When iron incorporated on the titanium sublattice (Fe_Ti) in anatase titanium dioxide (charge -1, spin 5/2, about D2d symmetry, nucleus: O with 2 Ti at 1.90 to 1.91 Å and 1 Fe at 2.04 Å, 2.04 Å from the atom with the most spin, mean of 2 alike) is calculated with r2SCAN on HSE06 geometries, the nuclear quadrupole coupling constant of ¹⁷O is 1.21 MHz and the ∫(ρ↑ − ρ↓) dV over the atom's Voronoi cell is 0.120 electrons.

When copper incorporated on the hafnium sublattice (Cu_Hf) in HZO (HfZrO4) (Pc) (polar orthorhombic phase, Hf and Zr in alternate (001) planes, charge -2, spin 1/2, about C1 symmetry, nucleus: O with 1 Cu at 1.99 Å, 1 Hf at 2.08 Å and 1 Zr at 2.09 Å, 1.99 Å from the atom with the most spin, mean of 2 alike) is calculated with PBEsol on HSE06 geometries (remark: the sign means little, as η is near 1), the nuclear quadrupole coupling constant of ¹⁷O is -3.06 MHz.

We ran PBEsol on HSE06 geometries on a complex of a gallium vacancy and tin incorporated on the gallium sublattice (V_Ga–Sn_Ga) in IGZO (InGaZnO4) (P2/m) (Ga and Zn ordered in rows, charge -1, spin 1/2, about C1 symmetry, nucleus: O with 2 Ga at 1.88 to 2.21 Å and 2 Zn at 1.98 to 1.99 Å, 2.55 Å from the atom with the most spin) (remark: this charge is never the stable one; the sign means little, as η is near 1) and found that its nuclear quadrupole coupling constant of ¹⁷O is -2.90 MHz.

When a vacancy of Al in α-Al2O3 (R-3c) (charge +3, spin 2, about C1 symmetry, nucleus: O with 4 Al at 1.88 to 2.03 Å, 2.47 Å from the atom with the most spin) is calculated with r2SCAN on HSE06 geometries (remark: a lower, rearranged state exists; the state is in doubt; the ground state is unsure), the nuclear quadrupole coupling constant of ¹⁷O is -1.48 MHz and the ∫(ρ↑ − ρ↓) dV over the atom's Voronoi cell is 0.181 electrons.

When a vacancy of O next to a vacancy of O in α-quartz SiO2 (P3221) (charge +1, spin 1/2, about C1 symmetry, nucleus: O with 2 Si at 1.61 to 1.64 Å, 1.64 Å from the atom with the most spin, the higher in isotropic coupling's size of 2 such) is calculated with r2SCAN on HSE06 geometries (remark: this charge is never the stable one), the nuclear quadrupole coupling constant of ¹⁷O is -5.07 MHz and the ∫(ρ↑ − ρ↓) dV over the atom's Voronoi cell is 0.054 electrons.

When a complex of a hydrogen interstitial and nitrogen incorporated on the oxygen sublattice (H_i–N_O) in zircon-type hafnium silicate (charge -1, spin 1/2, about C1 symmetry, nucleus: O with 1 Si at 1.61 Å and 2 Hf at 2.18 to 2.19 Å, 2.19 Å from the atom with the most spin) is calculated with DD-PBE0 on HSE06 geometries (remark: this charge is never the stable one; the sign means little, as η is near 1), the nuclear quadrupole coupling constant of ¹⁷O is -2.73 MHz.

We ran DD-PBE0 on HSE06 geometries on Co on In's site in bixbyite In2O3 (Ia-3) (charge 0, spin 2, on the In site with 6 O at a mean 2.18 Å, about S6 symmetry, nucleus: O with 1 Co at 2.06 Å and 3 In at 2.16 to 2.23 Å, 2.06 Å from the atom with the most spin, mean of 6 alike) (remark: the sign means little, as η is near 1) and found that its nuclear quadrupole coupling constant of ¹⁷O is 1.67 MHz.

When carbon incorporated on the oxygen sublattice (C_O) in wurtzite zinc oxide (charge 0, spin 1, about C1 symmetry, nucleus: O with 4 Zn at 1.97 to 2.00 Å, 3.18 Å from the atom with the most spin, mean of 2 alike) is calculated with HSE06 (remark: the sign means little, as η is near 1), the nuclear quadrupole coupling constant of ¹⁷O is 0.41 MHz and the η_Q is 0.93.